DFT results

Calculations on an ordered substitutional alloy with V occupying 1/16 of the Ru sites in Ru (ruthenium metal) (P6₃/mmc, no. 194) (neutral Ru15V cell of symmetry P-6m2) with DFT-r2SCAN (remark: good to about 1 Å³) yield a volume change per V atom relative to the pure host of -0.4 Å³.